Computed values

Formula, Symmetry, Theory, Result
Rb2NiAuO4, Cm, r²SCAN+U, single-crystal elastic constant C11 70.3 GPa; single-crystal elastic constant C12 26.1 GPa; single-crystal elastic constant C13 26.1 GPa; single-crystal elastic constant C22 23.9 GPa; single-crystal elastic constant C23 15.2 GPa; single-crystal elastic constant C33 189 GPa
Rb2S3, Cmc21, r²SCAN+SOC, VB spin splitting 6 meV; conduction band spin-splitting energy 0.00 meV
C12H14Cl4CuF2N2, P21/c, r²SCAN+rVV10 shifted to the HSE06 gap, index of refraction along b at a wavelength of 589 nm 1.80; refractive index at 589 nm at 19° to the c axis 1.81; real part of the refractive index at 589 nm with the electric field 27° off the a axis 1.84
Sn2OF2, C2/m, r²SCAN+rVV10, energy offset between the first and second valence bands 0.21 eV
C2H9N2O5PTi, P2_1/c, HSE06, calculated smallest direct gap 4.92 eV; calculated electronic band gap Eg with SOC included 4.92 eV
zirconium nickel germanide (Zr2NiGe2), C2/m, r2SCAN, plasma frequency 2.62 eV; Fermi velocity vF (rms) 2.62 ×10⁵ m/s; resistivity–mean free path product (ρλ) 23.9 ×10⁻¹⁶ Ω m²; minimum plasma frequency 2.50 eV; maximum plasma frequency 2.78 eV; product of resistivity and electron mean free path along the most favourable axis 22.0 ×10⁻¹⁶ Ω m²
Ag2Sb3Te3Se2, I4/mmm, r²SCAN+rVV10, plasma frequency 4.62 eV; Fermi velocity vF (rms) 8.51 ×10⁵ m/s; resistivity–mean free path product (ρλ) 22.2 ×10⁻¹⁶ Ω m²; minimum plasma frequency 0.93 eV; maximum plasma frequency 5.61 eV; product of resistivity and electron mean free path along the most favourable axis 15.2 ×10⁻¹⁶ Ω m²
calcium rhodium germanide (CaRhGe2), Cmcm, r2SCAN, 450 nm reflectance 40 %; 550 nm reflectance 40 %; 633 nm reflectance 48 %; 650 nm reflectance 50 %
titanium bismuth arsenide (Ti5Bi2As2), Cmce, r2SCAN, DOS at the Fermi level (SOC included) 0.61 per eV per atom
titanium molybdenum silicide (Ti2Mo4Si5), Ibam, r2SCAN, average Bader volume of Ti 10.5 Å^3; average Bader volume of Mo 15.3 Å^3; average Bader volume of Si 15.4 Å^3
Ba-Ag-In compound Ba6Ag5In, Immm, r2SCAN, mean imaginary part of the interband dielectric function from 800 to 2500 nm 22
C15H20N2O3, Cc, r²SCAN+rVV10 shifted to the HSE06 gap, direct optical absorption onset E_onset at 1 μm⁻¹ 4.55 eV; calculated optical absorption onset relative to Eg 0.01 eV; direct optical absorption onset E_onset at 10 μm⁻¹ 4.58 eV; absorption coefficient at 589 nm from direct transitions 0.00 per μm; limiting efficiency of a 0.5-micrometre-thick solar cell based on the direct absorption spectrum 0.0 %
V-Mn-Zn compound VMn4Zn10, C2/m, r2SCAN, largest sphere-integrated spin magnetisation 3.86 Bohr magnetons
V-Co-Ir compound V4Co2Ir3, C2/m, r2SCAN, plasma frequency 3.08 eV; Fermi velocity vF (rms) 2.41 ×10⁵ m/s; resistivity–mean free path product (ρλ) 14.3 ×10⁻¹⁶ Ω m²; minimum plasma frequency 2.29 eV; maximum plasma frequency 3.94 eV; product of resistivity and electron mean free path along the most favourable axis 8.69 ×10⁻¹⁶ Ω m²
MnGa2I4Br4, C2/m, r²SCAN+U+rVV10, energy separation to the next valence band of the same spin 0.00 eV
calcium bismuth antimonide (Ca5Bi2Sb2), Cmce, r²SCAN+rVV10, plasma frequency 0.89 eV; Fermi velocity vF (rms) 1.99 ×10⁵ m/s; resistivity–mean free path product (ρλ) 147 ×10⁻¹⁶ Ω m²; minimum plasma frequency 0.38 eV; maximum plasma frequency 1.12 eV; product of resistivity and electron mean free path along the most favourable axis 97.6 ×10⁻¹⁶ Ω m²
strontium gold aluminum silicide (SrAu4Al8Si), P4mm, r2SCAN, Fermi-level DOS projected onto Sr 4d orbitals (per eV per Sr atom) 0.35; Fermi-level DOS projected onto Au 5d orbitals (per eV per Au atom) 0.052; Fermi-level DOS projected onto Al 3p orbitals (per eV per Al atom) 0.26; Fermi-level DOS projected onto Si 3p orbitals (per eV per Si atom) 0.26
Pb3Nb4O13, R3m, r2SCAN, average QTAIM charge of Pb 1.41 e; average QTAIM charge of Nb 2.89 e; average QTAIM charge of O -1.22 e
La-Rh-Cu-In compound La3RhCu2In3, P-62m, r2SCAN, formation energy -0.55 eV/atom
La11Ni4Sn6, C2/m, r2SCAN, shortest Ni–Ni bond length 2.44 Å; closest Ni–Sn contact distance 2.74 Å; closest La–Ni contact distance 2.84 Å; closest La–Sn contact distance 3.25 Å
NiPdV2O8, P-3m1, HSE06, calculated VBM–CBM gap 2.67 eV
Sc2ZrNiAu2Al3, Amm2, r2SCAN, bandwidth of hyperbolic dispersion 0.00 eV; mean imaginary part of the interband dielectric function from 800 to 2500 nm 35
sodium silver bromide (Na3AgBr4), Pm-3m, r²SCAN+rVV10, average Bader volume of Na 9.3 Å^3; average Bader volume of Ag 20.9 Å^3; average Bader volume of Br 37.7 Å^3
Mg-Au-Ga compound Mg8AuGa2, Immm, r2SCAN, formation energy -0.20 eV/atom